{"formula": "ordered Ge₁.₅Si₁.₅N₄", "sg": "Cc", "case": "biaxial ε∥ = +1%, (010) plane", "xc": "DFT (PBE)", "elastic strain energy [meV/atom]": 2.681, "⟨σ∥⟩ (tension positive) [GPa]": 3.672}
{"formula": "GeSc₂SeTe₃", "sg": "Imm2", "case": "+3% [010] uniaxial strain", "xc": "DFT-LDA", "elastic strain energy [meV/atom]": 9.693, "uniaxial stress (+ tensile, − compressive) [GPa]": 4.020}
{"formula": "MgSiO3", "sg": "R3c", "case": "+1.5% uniaxial strain along [0001]", "xc": "rigid-ion Morse (force field)", "elastic strain energy [meV/atom]": 1.748, "uniaxial stress (+ tensile, − compressive) [GPa]": 4.119}
{"formula": "Se", "sg": "P3₁21", "case": "biaxial ε∥ = +2%, (0001) plane", "xc": "PBE+D3(BJ)", "elastic strain energy [meV/atom]": 1.520, "⟨σ∥⟩ (tension positive) [GPa]": 0.535}
{"formula": "α-V₂Zn₃O₈", "case": "+2.4% biaxial (100) strain at constant perpendicular cell length", "xc": "DFT (PBE)", "elastic strain energy [meV/atom]": 10.33, "⟨σ∥⟩ (tension positive) [GPa]": 6.097}
{"formula": "ordered Ge₀.₂₅Si₀.₇₅", "sg": "P3m1", "case": "biaxial ε∥ = -1.2%, (0001) plane", "xc": "Tersoff (force field)", "elastic strain energy [meV/atom]": 3.922, "⟨σ∥⟩ (tension positive) [GPa]": -2.568}
{"formula": "Ga3AlP3As", "sg": "Cm", "case": "+3% biaxial strain in the (001) plane", "xc": "PET-OMat-S+D3(BJ) (machine-learned potential)", "elastic strain energy [meV/atom]": 16.43, "⟨σ∥⟩ (tension positive) [GPa]": 4.084}
{"formula": "WCoP", "sg": "Pnma", "case": "+3% shear deformation between [100] and [010]", "xc": "SevenNet-l3i5 (machine-learned potential)", "elastic strain energy [meV/atom]": 1.301, "shear stress [GPa]": 1.148}